First-principles data

At the r2SCAN+D3(BJ) level, In2Ga2Se3Te (#160) shows an energy of formation of -0.59 eV/atom.
According to GGA-PBEsol, AgGa4AlSe8 (#111) has a mean electron mass of 0.13 m_e.
At the PBEsol+DMFT level, RhPtAl2 (#47) shows a largest lasting moment of a d shell in the paramagnet of 0.026 μB, a largest instantaneous moment of a d shell of 1.108 μB and a mass enhancement of the quasiparticles of 1.028.
According to PET-OMAD-S (machine-learned potential), TiSiC2 (#160) has a lowest optical phonon at the zone centre (negative if imaginary) of 159.0 cm⁻¹.
At the GGA-PBEsol level, NaTlSe2 (#166) shows a lowest optical phonon at the zone centre (negative if imaginary) of 52.16 cm⁻¹.
At the r²SCAN level, cubic calcium metasilicate perovskite (#221) (+2% strain along the [001] axis, no transverse cell relaxation) shows a theoretical band gap of 4.52 eV.
According to r²SCAN, In4NPAs2 (#156) (biaxial ε∥ = +3%, (10-10) plane) has a lattice constant c of 13.87 Å, a density of 5.386 g/cm³, a mean distance to the nearest neighbour of 2.448 Å, a shortest distance from In to its first shell of neighbours of 2.188 Å, a longest distance from In to its first shell of neighbours of 2.712 Å and a strain normal to the (10-10) plane of -2.463 %.
At the HSE level, SnReS4 (Cm) shows a theoretical band gap of 0.00 eV.
At the GGA-PBEsol level, matlockite-type PbFI shows a theoretical smallest direct gap of 1.851 eV.
According to GGA-PBEsol, NbWSi2C4 (P3m1) (remark: without LO-TO splitting) has a top optical phonon of 807 cm-1.
At the r2SCAN+rVV10 level, SnO (tin monoxide) (#31) (remark: doubtful) shows a lattice constant c of 3.997 Å.
According to PET-MAD-S 1.6 (machine-learned potential), BaInSiF (#129) has a bulk modulus of 43 GPa.
At the HSE level, ZrTaP (#189) shows a volume of 16.7 Å³/atom.
At the GGA-PBEsol level, Mg2Y3Sc (#123) (uniaxially strained by +1.5% along [100]) (remark: without LO-TO splitting) shows a top optical phonon of 225 cm-1.
At the HSE level, Ti5Cr (#123) shows an energy of formation of 0.27 eV/atom.
According to GGA-PBEsol, LaNbAl4 (#216) has a shear modulus (Hill average) of 40.25 GPa, a Young's modulus (Hill average) of 106.3 GPa, an elastic constant C11 of 168.1 GPa, an elastic constant C12 of 64.34 GPa, an elastic constant C44 of 33.93 GPa and a Poisson's ratio (Hill average) of 0.321.